{"compound": "KCuI2", "space_group": "I-42d", "method": "PBEsol", "remark": "doubtful: it relaxed to a cell whose proportions differ from the given one's by over 8%", "elastic modulus C44 [GPa]": 7.34}